Simulation summary

Formula & Space group & Case & Functional & Shear modulus [GPa] & Young's modulus [GPa] & experiment \\
\hline
tetragonal IrTi & - & - & r2SCAN & 90 & 242 & - \\
Pd6Au2B (palladium gold boride) & P-3m1 & - & r2SCAN & 47 & 130 & - \\
Hf-Re compound HfRe2 & Fd-3m & - & r2SCAN & 60 & 167 & - \\
VMo2Si6 & I4/mmm & no spin & r2SCAN & 181 & 420 & - \\
YIr2B2 (yttrium iridium boride) & Fddd & - & PBE & 47.4 & 132 & - \\
FeGeO4H & Pmn2_1 & - & r²SCAN+U & 115 & 285 & - \\
Ir-V-Ga compound Ir2VGa & I4/mmm & - & r2SCAN & 100 & 267 & - \\
Li3PS4 & Pmn21 & - & r2SCAN & 15 & 38 & Li3PS4 (amorphous): Young's modulus = 23 GPa (75Li2S-25P2S5 glass, approximate, ultrasonic velocities) \\